{"compound": "ZrTiO2", "space_group": "P321", "method": "WC", "remark": "doubtful: it includes the strain energy of another functional's geometry", "mixing energy relative to TiO and ZrO in the P-62m structure [meV/atom]": 41.35}